Simulation summary

When hexagonal NbB2(10-11)/cubic Ca3SnO(110) is calculated with r2SCAN+rVV10, the minimum interfacial distance is 2.59 Å and the potential step due to the interface dipole is 2.08 eV.

When hexagonal WSe2(0001)/hexagonal MoS2(0001) is calculated with r2SCAN+rVV10 with HSE06 band edges, the barrier height for holes going from WSe2 to MoS2 is 0.631 eV and the barrier height for electrons going from MoS2 to WSe2 is 0.600 eV. As measured, the interface of WSe2 with MoS2 has a valence band offset of 0.83 eV (in size, atomically thin van der Waals heterostructure, micro-beam XPS and STM/STS) and a conduction band offset of 0.76 eV (WSe2's edge is the higher, stacked monolayer heterobilayer).

When the Hf3Ge2/Ge(111) metal-semiconductor junction is calculated with r2SCAN with HSE06 band edges, the electron Schottky barrier is 0.401 eV and the hole Schottky barrier is 0.252 eV.

When Pm-3m TiRu(110) on F-43m HfPdSn(110) is calculated with r2SCAN+rVV10 with HSE06 band edges (remark: this method failed a lab check: a barrier's change between two metals on one substrate), the electron Schottky barrier is 0.318 eV and the hole Schottky barrier is 0.263 eV.